With r2SCAN+rVV10, we obtain for an O atom (bonded to Ti of the surface) of reacted N2O (split into N2 (on Ti) and O (on Ti)) on bare TiN(100) (coverage 0.86 per nm²) (remark: other products may be lower) an oxygen–titanium bond distance to the surface of 1.64 Å and a height above the topmost non-hydrogen atom of the adsorbate-free surface of 2.1 Å.